First-principles data

r²SCAN run on GaB4As3PSb (space group P1), ε_biax = -1% in the (100) plane finished: maximum first-shell Sb–neighbour separation r_max = 2.287 Å, out-of-plane strain ε⊥ for the (100) orientation = 0.408 %
MACE-MPA-0 (machine-learned potential) run on Li3AsSSe3 (space group Cm) finished: mean atomic volume = 24 Å³ per atom
MACE-MPA-0 (machine-learned potential) run on CaAuAs (space group P-6m2), +2.4% uniaxial strain parallel to [1-100] finished: elastic strain energy = 3.444 meV atom⁻¹, uniaxial stress σ (positive in tension) = 1.945 GPa
EAM (force field) run on γ-CuTi-type TiAg, -0.8% uniaxial strain parallel to [110] finished: elastic strain energy = 0.165 meV atom⁻¹, uniaxial stress σ (positive in tension) = -0.302 GPa
HSE06+D3(BJ) run on AsSbSeTe2 (space group R3m) finished: calculated energy gap = 0.3 eV
r²SCAN+D3(BJ) run on TiZr2S5Se (space group Cm) finished: onset of the high-absorption region (α ≥ 10/μm) = 1.446 eV, R at 589 nm = 40.03 %, refractive index at 589 nm = 3.637, 589 nm extinction coefficient = 1.660, refractive index at 193 nm = 1.964, 193 nm extinction coefficient = 1.907
LDA run on Ca3ZnO (space group Pm-3m) finished: lowest optical phonon frequency at Γ (imaginary shown as negative) = 108.7 1/cm
revTPSS run on ScPtNS (space group P4/mmm) finished: formation enthalpy = -0.6 eV/atom